Computed values

Task: estimate the r2SCAN+rVV10 result for a Ge dangling bond (backed by three Ge) near the interface of GeO2 on Ge(001) (0.9 Å into the Ge from interface 1, total charge 0, reaction: Ge-F + H2O → Ge-OH + HF) (remark: one path at one site in one model; HSE06 and r2SCAN have different tops; not checked against measurements).
Answer: activation energy of the forward reaction 1.03 eV and reverse barrier 0.79 eV

Q: What does HSE06 give for a Si dangling bond back-bonded to three O atoms near the interface of SiO2 on Si0.5Ge0.5(001) strained to Si (3.6 Å into the amorphous SiO2 from interface 2, total charge 0, reaction: Si-H + HF → Si-F + H2) (remark: one path at one site in one model; the reactants have a lower arrangement; not checked against measurements)?
A: The activation energy of the forward reaction is 1.19 eV and the energy of reaction (final minus initial state) is -1.48 eV.

Task: estimate the r2SCAN+rVV10 result for a Si dangling bond (backed by three Si, a centre of the Pb family) near the interface of SiO2 on a Si(001) substrate (model #3) (0.9 Å into the Si from interface 1, total charge 0, reaction: Si-H + HCl → Si-Cl + H2) (remark: one path at one site in one model; not checked against measurements).
Answer: activation energy of the forward reaction 0.87 eV, reverse barrier 1.68 eV and energy of reaction (final minus initial state) -0.81 eV